DFT results

| compound | symmetry | theory | result |
|---|---|---|---|
| Fe5Ga3 | Cmmm | DFT (r2SCAN) | volume-normalised absorption cross-section of a small spherical particle in water over 400–700 nm 19 μm²/μm³; volume-normalised absorption cross-section of a small spherical particle in water over 700–1350 nm 5.3 μm²/μm³ |
| Zr6RuIn2 | P-62m | DFT (r2SCAN) | average imaginary part of the interband relative permittivity (800–2500 nm) 37 |
| Rh5GeB2 | Immm | DFT (r2SCAN) | 2p orbital population per B atom (occupied states) 2.3; occupied B 2p band center relative to the Fermi level -4.69 eV |
| ZrCu2Zn | Fm-3m | DFT (r2SCAN) | shortest Cu–Zn bond length 2.67 Å; shortest Zr–Cu bond length 2.67 Å |
| Sr2LuWO6 | C2/m | r2SCAN+U | elastic stiffness C44 53.8 GPa; elastic stiffness C55 98.2 GPa; elastic stiffness C66 40.4 GPa; elastic stiffness C15 22.4 GPa; elastic stiffness C25 -28.2 GPa; elastic stiffness C35 -19.7 GPa |
| Mg2VBr6 | P-31m | r2SCAN+U+rVV10 | valence-band separation E_v1 − E_v2 within the VBM spin channel 0.00 eV |
| ScCu3Zn9 | C2/m | DFT (r2SCAN) | CIELAB lightness L* 80; a* coordinate in CIELAB color space 6; CIE b* 3; C*_ab 6 |
| C6H12N2O8S3Zn | P21 | hybrid DFT (HSE06) | computed minimum direct band gap 4.11 eV; computed energy gap including spin-orbit interaction 4.11 eV |
| CsRb2YI6 | R3 | r2SCAN+rVV10 | computed band gap E_g 4.01 eV |
| CaLaNi2In4 | Amm2 | DFT (r2SCAN) | absorptive part of the interband relative permittivity at 3 eV 14; absorptive part of the interband relative permittivity at 5 eV 6.6 |
| MoPt5Zn4 | P4/mmm | DFT (r2SCAN) | volume-normalised absorption cross-section of a small spherical particle in water over 400–700 nm 17 μm²/μm³; volume-normalised absorption cross-section of a small spherical particle in water over 700–1350 nm 4.0 μm²/μm³ |
| Nb3AlN | Cmcm | DFT (r2SCAN) | absorptive part of the interband relative permittivity at 0.5 eV 53; absorptive part of the interband relative permittivity at 0.75 eV 40; absorptive part of the interband relative permittivity at 1 eV 33; absorptive part of the interband relative permittivity at 1.25 eV 30; absorptive part of the interband relative permittivity at 1.5 eV 30; absorptive part of the interband relative permittivity at 2 eV 25 |
| Ba2SrReO6 | R-3 | DFT (r2SCAN) | formation energy relative to the convex hull 0.0 meV/atom; cohesive energy per atom 5.74 eV/atom; ρ 6.82 g cm⁻³; ΔH_f (incl. SOC) -2.695 eV/atom |
| Sr2MgPt3Si4 | P-4m2 | DFT (r2SCAN) | Sr 4d PDOS at E_F (states/eV/Sr atom) 0.37; Pt 5d PDOS at E_F (states/eV/Pt atom) 0.26; Si 3p PDOS at E_F (states/eV/Si atom) 0.45 |
| Cs6PdSb2 | R-3m | r2SCAN+rVV10 | volume-normalised absorption cross-section of a small spherical particle in water over 400–700 nm 13 μm²/μm³; volume-normalised absorption cross-section of a small spherical particle in water over 700–1350 nm 4.1 μm²/μm³ |
| PaHI6 | C2/m | r2SCAN+rVV10 shifted to the HSE06 gap | refractive index extrapolated to infinite wavelength 2.20; electronic dielectric constant 4.85; refractive index at 589 nm 2.39; long-wavelength Δn 0.308; birefringence at a wavelength of 589 nm 0.403; photon energy hν at the 1 per micron onset of direct absorption 2.46 eV |